crystal, symmetry, case, method, remark, surface energy σ [J m-2], observed
hexagonal ScAgGe, P-62m, "(10-10)-oriented surface, 3.9 Å film", r2SCAN, -, 1.43, -
tetragonal ZrNi4As2, P4_2/mnm, "(001)-oriented surface, 3.7 Å film", WC, doubtful: it includes the strain energy of another functional's geometry, 1.83, -
monoclinic ordered SrHf0.5Zr0.5O3, P2_1/c, "(001)-oriented surface, 5.9 Å film", MACE-MPA-0 (machine-learned potential), -, 1.01, -
tetragonal HfSnS4, I4_1/a, "(110)-oriented surface, 4.4 Å film", PBE, -, 0.13, -
trigonal GaAl2P3, P3m1, "(11-20)-oriented surface, 5.8 Å film", PBE, doubtful: it includes the strain energy of another functional's geometry, 0.90, -
cubic Ag2O, -, "(111)-oriented surface, 5.6 Å film", LAK, doubtful: it includes the strain energy of another functional's geometry, 0.64, -
trigonal Mg2ZnO3, P-3m1, "(10-10)-oriented surface, 5.1 Å film", WC, doubtful: it includes the strain energy of another functional's geometry, 1.84, -
Cd2ZnS2Se, I-4m2, "(100) surface, 6.1 Å film", r2SCAN, -, 0.46, -
chalcopyrite CuInSe2, -, "(110)-oriented surface, 6.2 Å film", PBE+D3, doubtful: it includes the strain energy of another functional's geometry, 0.62, -
tetragonal SrAg2Si2, I4/mmm, "(100)-oriented surface, 8.8 Å film", PBE, -, 0.92, -
tetragonal Fe2CoNi, P4/mmm, "(110)-oriented surface, 6.2 Å film", PBE, -, 1.97, -
orthorhombic TaVO5, Pmn2_1, "(100)-oriented surface, 7.5 Å film", r2SCAN, -, 0.52, -
tetragonal In2AlP2Sb, I4mm, "(100)-oriented surface, 7.4 Å film", r2SCAN, -, 0.38, -
rhombohedral PtFe, R-3m, "(10-10)-oriented surface, 3.9 Å film", PBE, -, 1.80, -
trigonal ordered W0.5Mo0.5N, P-3m1, "(10-10)-oriented surface, 7.3 Å film", PBEsol, -, 2.30, -
rhombohedral AgHf2N3, R-3m, "(11-20)-oriented surface, 8.2 Å film", PBEsol, -, 2.05, -
orthorhombic tridymite (SiO2), C222_1, "(110)-oriented surface, 4.4 Å film", PBE, doubtful: it includes the strain energy of another functional's geometry, 0.53, "SiO2 (amorphous): mean surface energy = 0.26 J/m² (296 K, total surface energy, anhydrous, heat of solution)"
monoclinic IrCoGeSi, P2_1, "(100)-oriented surface, 13.9 Å film", PET-OMat-S (machine-learned potential), -, 1.38, -
PdNi2, P-3m1, "(11-20) surface, 6.5 Å film", PBEsol, -, 2.17, -
monoclinic ordered Ga0.5Al0.5As0.5P0.5, Cm, "(010)-oriented surface, 17.7 Å film", r²SCAN+D4, -, 1.00, -
ferruccite (NaBF4), -, "(001)-oriented surface, 10.3 Å film", PBE, doubtful: it includes the strain energy of another functional's geometry, 0.09, -
Ti2CN, Pmmn, "(001) surface, 12.0 Å film", PBE, doubtful: it includes the strain energy of another functional's geometry, 3.74, -
monoclinic ordered Cd0.75Zn0.25Se0.5Te0.5, Cm, "(010)-oriented surface, 6.6 Å film", PET-OMat-S (machine-learned potential), -, 0.22, -
monoclinic ordered Cd0.75Hg0.25Te, Cm, "(010)-oriented surface, 9.2 Å film", LDA, doubtful: it includes the strain energy of another functional's geometry, 0.33, -
zinc-blende GaSb, F-43m, "(110)-oriented surface, 6.4 Å film", LDA, -, 0.68, -
monoclinic TiPdSi2, P2_1/m, "(010)-oriented surface, 7.0 Å film", PBEsol, -, 1.58, -
Zn2CdHg3Te6, Cm, "(010) surface, 6.7 Å film", PBEsol, -, 0.20, -
rhombohedral CoZnAsBr, R3m, "(11-20)-oriented surface, 7.0 Å film", RPBE, doubtful: it includes the strain energy of another functional's geometry, -0.01, -
TaNbP2, Pc, "(010) surface, 4.7 Å film", PBEsol, -, 2.32, -
Hf3CN2, P-3m1, "(10-10) surface, 11.2 Å film", PBEsol, doubtful: it includes the strain energy of another functional's geometry, 3.02, -
trigonal InGaAlAs3, P3m1, "(11-20)-oriented surface, 6.2 Å film", LDA, doubtful: it includes the strain energy of another functional's geometry, 0.81, -
Mg2PCl, P-6m2, "(11-20) surface, 11.2 Å film", r²SCAN+rVV10, doubtful: it includes the strain energy of another functional's geometry, 0.44, -